Computed values

Formula  Symmetry  Functional  Result
Ba2CuZn3Sn4  P-4m2, #115  r²SCAN  dNN(Zn–Sn) 2.69 Å; dNN(Cu–Sn) 2.72 Å; dNN(Ba–Cu) 3.57 Å
Zr2Co  Pnma, #62  r²SCAN  volume-normalized absorption cross section of a small nanosphere in water (400–700 nm) 9.8 μm²/μm³; volume-normalized absorption cross section of a small nanosphere in water (700–1350 nm) 4.3 μm²/μm³
Ti3Au2Ga  P4/mmm, #123  r²SCAN  ε1 at 633 nm 0.89; imaginary relative permittivity (2nk) at 633 nm 16
YNiPdGe2  I-4m2  r²SCAN  principal EFG component Vzz at the Y site -0.79 ×10²¹ V/m²; yttrium electric field gradient (EFG) asymmetry parameter 0.00; principal EFG component Vzz at the Ni site 0.57 ×10²¹ V/m²; nickel electric field gradient (EFG) asymmetry parameter 0.00; Ni quadrupolar coupling magnitude 2.22 MHz; highest zero-field quadrupole resonance frequency of the Ni nuclei 1.11 MHz